First-principles data

amorphous gallium zinc oxide with an atomic Ga:Zn ratio of 5:1, Ga atom (bonded to 4 O at 1.82 to 1.90 Å), pristine, quenched model 6
functional: r2SCAN meta-GGA
remark: such values missed their lab check; a learned potential made the glass
C_Q(⁷¹Ga): -13.5 MHz
asymmetry ηQ of the quadrupole coupling tensor: 0.65

amorphous gallium zinc oxide with an atomic Ga:Zn ratio of 1:1, Ga atom (neighbours O at 1.83, 1.87, 1.88 and 2.03 Å; nearest metal Zn at 2.89 Å; 2.4 Å from the defect) at interstitial H (charge +1; as a hydroxyl; nearest metals Ga at 2.4 Å, Ga at 2.4 Å, Zn at 2.5 Å, Zn at 2.6 Å and Zn at 2.9 Å)
functional: LAK on r²SCAN geometries
remark: such values missed their lab check; a learned potential made the glass
C_Q(⁷¹Ga): 28.4 MHz
asymmetry ηQ of the quadrupole coupling tensor: 0.87

amorphous indium gallium oxide with an atomic In:Ga ratio of 2:1, Ga atom (with a share of the trapped electrons; neighbours O at 1.93, 1.94, 2.02 and 2.04 Å; nearest metal In at 2.80 Å; 3.29 Å from the defect) at interstitial H (charge -1; as a hydroxyl; nearest metals Ga at 2.5 Å, In at 2.7 Å, In at 2.8 Å, In at 3.0 Å and In at 3.1 Å)
functional: HSE06 on r²SCAN geometries
remark: such values missed their lab check; a learned potential made the glass; it may ionize in a larger cell; metals trap two of the electrons, and in HSE06 such forms are almost never as stable as charge +1; includes a lasting rearrangement of the glass; the sign means little, as η is near 1
C_Q(⁷¹Ga): -10.1 MHz
asymmetry ηQ of the quadrupole coupling tensor: 0.78

amorphous gallium zinc oxide with an atomic Ga:Zn ratio of 2:1, Ga atom (bonded to 4 O; 3.80 Å from the defect) at interstitial H (charge +1; as a hydroxyl; nearest metals Zn at 2.3 Å, Ga at 2.4 Å, Zn at 2.8 Å, Ga at 3.0 Å and Ga at 3.1 Å)
functional: r2SCAN meta-GGA
remark: such values missed their lab check; a learned potential made the glass
C_Q(⁷¹Ga): -20.7 MHz
asymmetry ηQ of the quadrupole coupling tensor: 0.49

amorphous indium gallium oxide with an atomic In:Ga ratio of 1:5, Ga atom (bonded to 4 O at 1.82 to 1.89 Å) (the 2nd highest in coupling of 5 such), pristine, quenched model 6
functional: HSE06 on r²SCAN geometries
remark: such values missed their lab check; a learned potential made the glass
C_Q(⁷¹Ga): 11.2 MHz

amorphous In-Ga-Zn-O (In:Ga:Zn = 1:3:6), Ga atom (neighbours O at 1.82, 1.83 and 1.88 Å; H at 1.61 Å; nearest metal Zn at 2.91 Å; 1.61 Å from the defect) at an O vacancy holding two H (charge 0; as two H on metals; the missing O was bonded to 1 Ga and 3 Zn; nearest metals Ga at 1.6 Å, Zn at 2.1 Å, Zn at 2.2 Å, Zn at 2.7 Å and Zn at 3.4 Å)
functional: LAK on r²SCAN geometries
remark: such values missed their lab check; a learned potential made the glass
C_Q(⁷¹Ga): 8.3 MHz
asymmetry ηQ of the quadrupole coupling tensor: 0.19

amorphous In-Ga-Zn oxide (In:Ga:Zn = 2:3:1), Ga atom (with a share of the trapped electrons; neighbours O at 1.89, 1.91 and 1.96 Å; nearest metal Ga at 2.49 Å; 2.65 Å from the defect) at interstitial H (charge -1; as a hydroxyl; nearest metals In at 2.3 Å, Ga at 2.5 Å, Ga at 2.6 Å, Ga at 2.7 Å and Zn at 3.0 Å)
functional: HSE06 on r²SCAN geometries
remark: such values missed their lab check; a learned potential made the glass; metals trap two of the electrons, and in HSE06 such forms are almost never as stable as charge +1; includes a lasting rearrangement of the glass
C_Q(⁷¹Ga): -24.0 MHz
asymmetry ηQ of the quadrupole coupling tensor: 0.29

amorphous In-Ga-Zn oxide (In:Ga:Zn = 3:2:1), Ga atom (bonded to 4 O at 1.81 to 1.86 Å), defect-free, quenched sample 7
functional: HSE06 on r²SCAN geometries
remark: such values missed their lab check; a learned potential made the glass; the sign means little, as η is near 1
C_Q(⁷¹Ga): -9.1 MHz

amorphous indium gallium oxide with an atomic In:Ga ratio of 1:2, Ga atom (bonded to 4 O; 3.18 Å from the defect) at an O vacancy holding one H (charge -1; as H on metal; the missing O was bonded to 1 In and 2 Ga; nearest metals Ga at 1.6 Å, In at 1.7 Å, Ga at 2.1 Å, Ga at 3.2 Å and Ga at 3.8 Å)
functional: HSE06 on r²SCAN geometries
remark: such values missed their lab check; a learned potential made the glass; metals trap two of the electrons, and in HSE06 such forms are almost never as stable as charge +1
C_Q(⁷¹Ga): -12.7 MHz

amorphous In-Ga-Zn-O (In:Ga:Zn = 1:1:2), Ga atom (bonded to 4 O; 3.25 Å from the defect) at an O vacancy holding one H (charge +1; as H on metal; the missing O was bonded to 2 In and 2 Zn; nearest metals Zn at 1.7 Å, In at 2.2 Å, In at 2.5 Å, Zn at 2.7 Å and Ga at 3.2 Å)
functional: LAK on r²SCAN geometries
remark: such values missed their lab check; a learned potential made the glass
C_Q(⁷¹Ga): 15.0 MHz

amorphous indium gallium oxide with an atomic In:Ga ratio of 1:1, Ga atom (bonded to 4 O; 3.71 Å from the defect) at an O vacancy (charge 0; the missing O was bonded to 2 In and 1 Ga; nearest metals Ga at 1.6 Å, In at 2.0 Å, In at 2.3 Å, In at 3.6 Å and In at 3.7 Å)
functional: HSE06 on r²SCAN geometries
remark: such values missed their lab check; a learned potential made the glass; the sign means little, as η is near 1
C_Q(⁷¹Ga): -19.4 MHz

amorphous Ga2O3, Ga atom (bonded to 4 O; 3.65 Å from the defect) at an O vacancy (charge 0; the missing O was bonded to 3 Ga; nearest metals Ga at 1.4 Å, Ga at 1.7 Å, Ga at 2.3 Å, Ga at 3.3 Å and Ga at 3.4 Å)
functional: HSE06 on r²SCAN geometries
remark: such values missed their lab check; a learned potential made the glass; includes a lasting rearrangement of the glass
C_Q(⁷¹Ga): -14.4 MHz

non-crystalline InGaZnO4, Ga atom (bonded to 4 O; 2.81 Å from the defect) at an O vacancy with one H 4.2 Å away (charge -1; as H on metal; the missing O was bonded to 2 In, 1 Ga and 1 Zn; the metals nearest to the vacant site are In at 1.6 Å, In at 2.0 Å, Zn at 2.2 Å, Ga at 3.3 Å and Ga at 3.4 Å)
functional: HSE06 on r²SCAN geometries
remark: such values missed their lab check; a learned potential made the glass; metals trap two of the electrons, and in HSE06 such forms are almost never as stable as charge +1
C_Q(⁷¹Ga): 25.0 MHz

amorphous In-Ga-Zn-O (In:Ga:Zn = 1:4:1), Ga atom (bonded to 4 O at 1.83 to 1.91 Å), pristine, quenched model 5
functional: HSE06 on r²SCAN geometries
remark: such values missed their lab check; a learned potential made the glass; the sign means little, as η is near 1
C_Q(⁷¹Ga): -16.1 MHz

amorphous In-Ga-Zn oxide (In:Ga:Zn = 3:1:1), Ga atom (bonded to 6 O at 1.92 to 2.33 Å), defect-free, quenched sample 8
functional: r2SCAN meta-GGA
remark: such values missed their lab check; a learned potential made the glass
C_Q(⁷¹Ga): 16.8 MHz
asymmetry ηQ of the quadrupole coupling tensor: 0.17